Simulation summary

We ran rev-vdW-DF2 on SiH3SiH2 adsorbate on RuSi(110) in the CsCl structure, terminated by both Ru and Si, carrying 14.4 preadsorbed Si per nm² (surface cell area 0.97 nm²) (remark: the surface itself rearranges) and found that its shortest Si-Si bond length at the adsorbate/surface interface is 2.36 Å, its length of the Si–H bond in the adsorbed state is 1.50 Å and its d_Si–Si of the adsorbed species is 2.35 Å. We ran rev-vdW-DF2 on SiBrI adsorbed on silicon-terminated ZrSi2(021) (lattice axes c < a < b) and found that its shortest Si-Si bond length at the adsorbate/surface interface is 2.39 Å, its shortest Si–Zr bond length between adsorbate and surface is 3.29 Å, its length of the Br–Si bond in the adsorbed state is 2.28 Å and its length of the Si–I bond in the adsorbed state is 2.55 Å. We ran rev-vdW-DF2 on SiF3 on Si-terminated Mo3Si(110) with 14.8 F atoms per nm² preadsorbed (surface cell area 1.35 nm²) (remark: the surface itself rearranges; the layer rearranges into a higher form than its reference, and a lower one may exist; the layer has a lower arrangement that the search missed; may include a further rebuilding of the surface) and found that its shortest Si-Si bond length at the adsorbate/surface interface is 2.39 Å and its max. F-Si bond length (adsorbate) is 1.59 Å. We ran rev-vdW-DF2 on SiH2Cl/CO-covered tetragonal WSi2(112) (Si-terminated, 9.6 CO/nm²) (surface cell area 1.24 nm²) (remark: the surface itself rearranges; the layer rearranges into a lower form than its reference; the layer has a lower arrangement that the search missed; the search may have missed a lower arrangement of the layer; may include a further rebuilding of the surface; the layer is metastable) and found that its shortest Si-Si bond length at the adsorbate/surface interface is 2.38 Å, its length of the Si–H bond in the adsorbed state is 1.49 Å and its length of the Si–Cl bond in the adsorbed state is 2.07 Å.